We ran DFT (r2SCAN) on Al substituting for Ta at the (11-21) twin boundary in WC-type TaN (substituting for Ta 2.1 Å from the boundary plane, one solute atom per 0.66 nm²) (remark: not checked against measurements) and found that its energy of the segregated solute minus that of the solute on a substitutional site in bulk TaN is -0.42 eV.